Computed values

compound  space group  system  functional  remark  ¹⁷⁷Hf principal hyperfine coupling constant (smallest in magnitude) [MHz]  principal component of A(¹⁷⁷Hf) with the second-largest magnitude [MHz]  hafnium-177 hyperfine interaction tensor eigenvalue farthest from zero [MHz]
monoclinic HfO2  P21/c  F on O's site, charge 0, spin 1/2, on the O site with 3 Hf at a mean 2.08 Å, about C1 symmetry, nucleus: Hf with 6 O at 2.07 to 2.27 Å and 1 F at 2.21 Å, with the most spin  HSE06  hardly checked against measurements for such a metal; the orbital term is left out, and may be large; the isotropic part lacks core polarization  2.21  -15.8  -23.4